DFT results

formula & space group & theory & O p character of the valence band edge [%] \\
\hline
SrSi₂O₂N₂ & Cmc2₁ & r²SCAN & 22 \\
TlInO₂Cl₂ & P2/c & r2SCAN+rVV10 & 80 \\